Q: What does hybrid DFT (HSE06) give for monoclinic MgHgZn6SeSTe6 (space group Cm, #8)?
A: The energy relative to the composition-weighted average of Mg2Zn6SeSTe6 and Hg2Zn6SeSTe6 in their Cm forms is -2.429 meV atom⁻¹.